S₄SnTi (space group P2/m), Bi_{Ti} center, 1/4 substitution / PBE+D3(BJ) / lattice constant a 5.611 Å / lattice constant b 3.599 Å / lattice constant c 6.322 Å / mean distance from the doped site to its 6 nearest neighbours 2.723 Å / change in volume per atom 3.907 %
C₃Ta₂V (space group Immm), (010) surface, thickness t = 6.5 Å / DFT-r2SCAN / work function 3.63 eV